{"compound": "BaSnV2O8", "space_group": "#12", "method": "r2SCAN meta-GGA", "ε(0)": 11.2}
{"compound": "TlCrP2O7", "space_group": "#14", "system": "at 300 kelvin", "method": "r2SCAN+U", "3rd-order/2nd-order force ratio in percent for thermal displacements with classical statistics": 13, "percentage contribution of four-phonon processes to the scattering of heat-carrying phonons": 16, "percentage of lattice thermal conductivity from wave-like tunnelling": 30}
{"compound": "CdSnSbP", "space_group": "#24", "method": "r2SCAN+rVV10", "remark": "may be too low, without LO-TO splitting", "high-frequency edge of the phonon DOS [1/cm]": 315}
{"compound": "BiMoO4F", "space_group": "#12", "method": "r2SCAN meta-GGA", "high-frequency dielectric constant": 3.70, "lattice contribution to the permittivity ε_latt": 14.9, "refractive index (RI)": 1.92, "double refraction": 0.086, "reflectance in the transparent region below the gap": 0.100, "electronic polarizability volume [Å³ per formula unit]": 14.0}